First-principles data

Formula & Symmetry & System & Theory & Density of states N(E) averaged over approximately E$_{F}$ ± 0.4 eV [states/eV per atom] \\
\hline
A15 Mo$_{3}$Si & Pm$\bar{3}$n & - & HSE12s & 0.406 \\
tetragonal ScMo$_{2}$Al$_{4}$ & I4/mmm & neutral molybdenum vacancy, supercell of 28 atoms & HSE12s & 0.333 \\